Q: What does DFT-r2SCAN give for BaMnSc2S5 [P21/m]?
A: The crystal density is 3.51 g/cm³, the energy relative to competing phases is 39 meV atom⁻¹ and the cohesive energy per atom is 5.13 eV atom⁻¹.

Task: estimate the DFT-r2SCAN result for Cr3Ni3Pd [C2/m].
Answer: crystal density 8.44 g/cm³, energy relative to competing phases 38 meV atom⁻¹, cohesive energy per atom 4.08 eV atom⁻¹ and N(EF) 0.80 per eV per atom

Q: What does DFT-r2SCAN give for Fe4Ni2Pt intermetallic [P4/mmm, #123]?
A: The crystal density is 9.65 g/cm³, the energy relative to competing phases is 208 meV atom⁻¹, the cohesive energy per atom is 4.78 eV atom⁻¹ and the N(EF) is 0.66 per eV per atom.

Task: estimate the r²SCAN+U result for the lithium manganese oxide Li3Mn8O16 [Pm, #6].
Answer: crystal density 4.27 g/cm³ and energy relative to competing phases 31 meV atom⁻¹

Task: estimate the DFT-r2SCAN result for the copper gallium oxide CuGa3O6 [C2/m, #12].
Answer: crystal density 5.81 g/cm³, energy relative to competing phases 99 meV atom⁻¹ and cohesive energy per atom 4.57 eV atom⁻¹

Task: estimate the r²SCAN+U+rVV10 result for CoSnF4 [P21/c].
Answer: crystal density 4.92 g/cm³ and energy relative to competing phases 42 meV atom⁻¹

Q: What does DFT-r2SCAN give for the titanium germanide Ti5Ge4 [Pnma, #62]?
A: The crystal density is 6.12 g/cm³, the energy relative to competing phases is -22 meV atom⁻¹, the cohesive energy per atom is 5.06 eV atom⁻¹ and the N(EF) is 0.52 per eV per atom.

Q: What does r²SCAN+rVV10 give for Sn3Se7 [P-1]?
A: The crystal density is 5.62 g/cm³, the energy relative to competing phases is 8 meV atom⁻¹ and the cohesive energy per atom is 3.32 eV atom⁻¹.

Q: What does r²SCAN+rVV10 give for CuLa4OP4 [R-3m, #166]?
A: The crystal density is 5.84 g/cm³, the energy relative to competing phases is 332 meV atom⁻¹, the cohesive energy per atom is 5.38 eV atom⁻¹ and the N(EF) is 0.40 per eV per atom.

Q: What does r²SCAN+U give for BGeMnO5 [Cmme, #67]?
A: The crystal density is 4.74 g/cm³ and the energy relative to competing phases is 131 meV atom⁻¹.

Task: estimate the DFT-r2SCAN result for the titanium indium carbide TiIn2C [P4/nmm, #129].
Answer: crystal density 6.50 g/cm³, cohesive energy per atom 4.75 eV atom⁻¹ and N(EF) 0.27 per eV per atom

Q: What does DFT-r2SCAN give for the strontium cobalt iron nitride Sr4CoFeN4 [P4/mmm, #123]?
A: The crystal density is 4.68 g/cm³, the energy relative to competing phases is 88 meV atom⁻¹, the cohesive energy per atom is 4.23 eV atom⁻¹ and the N(EF) is 0.31 per eV per atom.

Task: estimate the r²SCAN+rVV10 result for BiO6SiV [P-6c2, #188].
Answer: crystal density 5.40 g/cm³, energy relative to competing phases 346 meV atom⁻¹ and cohesive energy per atom 5.39 eV atom⁻¹

Q: What does r²SCAN+U give for the nickel gallium fluoride NiGaF5 [C2, #5]?
A: The crystal density is 4.73 g/cm³ and the energy relative to competing phases is 13 meV atom⁻¹.

Q: What does DFT-r2SCAN give for Co6ZnAl intermetallic [P4/mmm, #123]?
A: The crystal density is 8.16 g/cm³, the energy relative to competing phases is 54 meV atom⁻¹, the cohesive energy per atom is 4.27 eV atom⁻¹ and the N(EF) is 0.61 per eV per atom.

Q: What does r²SCAN+rVV10 give for the vanadium manganese antimonide VMnSb [P4/nmm, #129]?
A: The crystal density is 7.22 g/cm³, the energy relative to competing phases is 76 meV atom⁻¹, the cohesive energy per atom is 3.91 eV atom⁻¹ and the N(EF) is 0.68 per eV per atom.